{"compound": "monoclinic Sr2Rh3O8", "space_group": "No. 12", "method": "DFT (r2SCAN)", "net magnetic moment [μB/atom]": 0.0}
{"compound": "tetragonal BaPdZn2Ga", "space_group": "No. 123", "method": "DFT (r2SCAN)", "net magnetic moment [μB/atom]": 0.1}